First-principles data

Pt2LiIn [P4/mmm] was studied in GGA-PBEsol, where its bulk modulus equals 153 GPa.
AuAgSn [R3m] was studied in PET-OMAD-S (machine-learned potential), where its elastic constant C11 equals 78.90 GPa, its elastic constant C12 equals 78.36 GPa, its elastic constant C13 equals 80.85 GPa, its elastic constant C33 equals 150.2 GPa and its elastic constant C44 equals 10.80 GPa.